Crystal	Case	Functional	Remark	Result
shorted SrRuO3(001)/BaTiO3(001)/SrRuO3(001) MFM stack (tetragonal P4mm ferroelectric, SrO electrode termination)	13 cation planes thick, ending in TiO2, cubic perovskite SrRuO3 strained to fit the film, abrupt single-domain model, planes counted from the interface that the polarization points away from	r2SCAN+rVV10	not checked against measurements	mean net Bader charge on the cations of cation layer 7 2.30 e; mean net Bader charge on the cations of cation layer 8 1.56 e; mean net Bader charge on the cations of cation layer 9 2.30 e; mean net Bader charge on the cations of cation layer 10 1.56 e; mean net Bader charge on the cations of cation layer 11 2.31 e; mean net Bader charge on the cations of cation layer 12 1.56 e
amorphous oxide of In and Ga in the atomic ratio 2:1	O atom (bonded to 2 In and 1 Ga; 2.77 Å from the defect) at an O vacancy holding one H (charge +1; as H on metal; the missing O was bonded to 2 In and 1 Ga; nearest metals Ga at 1.9 Å, In at 2.0 Å, In at 2.1 Å, Ga at 3.4 Å and In at 3.6 Å)	HSE06 on r2SCAN geometries	such values missed their lab check; a learned potential made the glass	¹⁷O quadrupole coupling constant (C_Q) 5.73 MHz
OSG (SiCOH) with one methyl group per Si atom (modeled as Si22C22O33H66)	one H2 molecule	rev-vdW-DF2 on r2SCAN+rVV10 geometries	not checked against measurements; the glass is a bond-switching model	median permeation activation energy EP (5 cells, maximum along the most favorable pathway through the glass, measured from the free gas) 0.13 eV; median diffusion barrier over 5 cells (highest point on the lowest-barrier path through the glass, relative to the lowest-energy site) 0.26 eV
substitutional Ge at a site 4.3 Å below the Rh(111) surface	-	RPBE on rescaled rev-vdW-DF2 geometries	the same calculation in rev-vdW-DF2 missed its lab check on pure metals	substitution energy E_sub (Ge on the Rh site, elemental solid reference states) -0.57 eV
reaction Ru(chd)(CO)3(g) + 6 Al(CH3)3(g) → RuAl6(s) + chd(g) + 3 CO(g) + 18 CH3(g)	chd: 1,3-cyclohexadiene	r2SCAN+rVV10//rev-vdW-DF2	this method missed its lab check, putting depositions too far uphill	electronic contribution to the reaction energy 29.79 eV; Gibbs reaction energy at 200 °C, all gases at 1 bar each 18.57 eV; Gibbs reaction energy at 300 °C, all gases at 1 bar each 16.58 eV; Gibbs reaction energy at 400 °C, all gases at 1 bar each 14.62 eV
two-atom system of uncharged Cu and Bi in free space	most stable electronic state found, E = 0 for the dissociated atoms	scalar-relativistic MP2	not checked against measurements; lacks spin-orbit coupling, which matters here	interatomic potential at 1.1 Å 126.0 eV; interatomic potential at 1.2 Å 78.88 eV; interatomic potential at 1.3 Å 49.83 eV; interatomic potential at 1.4 Å 31.17 eV; interatomic potential at 1.5 Å 19.17 eV; interatomic potential at 1.6 Å 11.43 eV
a-In–Ga–Zn–O with cation ratio In:Ga:Zn = 3:1:1	O atom (bonded to 2 In and 1 Ga at 1.81 to 2.23 Å), quenched structure 3, no defects	r2SCAN with semicore states	such values missed their lab check; a learned potential made the glass	¹⁷O quadrupole coupling constant (C_Q) 4.93 MHz
the gas-phase dissociation Li(OH) → Li + OH	-	CCSD(T)//ωB97X-D3(BJ)	not checked against measurements	bond dissociation energy at 0 K 4.43 eV